Simulation summary

1. rhombohedral K2HF [R-3m]: DFT-LDA computed direct gap E_g,dir 4.031 eV
2. RbHgSbSe3 [P21/c], (001) surface, 4.2 Å film: HISS computed direct gap E_g,dir 2.185 eV
3. rhombohedral AlBN2 [R3m], (11-20) face, d_slab = 4.3 Å: HSE computed direct gap E_g,dir 2.340 eV
4. orthorhombic Cd4ZnS5 [Imm2], (010) face, d_slab = 10.2 Å: GGA-PBEsol computed direct gap E_g,dir 1.640 eV
5. tetragonal MgAg2GeSe4 [I-4], (100) face, d_slab = 8.9 Å: HSE computed direct gap E_g,dir 2.063 eV
6. tetragonal InGaTe2 [I4/mcm], (101) face, d_slab = 10.4 Å: HSE computed direct gap E_g,dir 0.789 eV
7. rhombohedral ScBr3 (scandium bromide) [R-3], freestanding sheet, layer count 4: HSE06+D3 (remark: doubtful: the cell may not be fully relaxed) computed direct gap E_g,dir 4.526 eV [experiment: bulk ScBr3 (R-3): optical gap = 3.5 eV (p to d band edge, approximate, optical absorption)]
8. rhombohedral CdInPS [R3m], (11-20) face, d_slab = 8.3 Å: r²SCAN computed direct gap E_g,dir 1.899 eV
9. orthorhombic BaMg2O3 [Immm], (100) face, d_slab = 3.5 Å: HISS computed direct gap E_g,dir 4.124 eV
10. InSnSe3 [P-31m], sheet, 2 layers: HSE06+D3 computed direct gap E_g,dir 1.579 eV
11. monoclinic SrYAuSe3 [P21/m], (010) face, d_slab = 6.1 Å: GAM computed direct gap E_g,dir 0.987 eV
12. InGaS2 [C2/c]: GGA-PBEsol computed direct gap E_g,dir 0.571 eV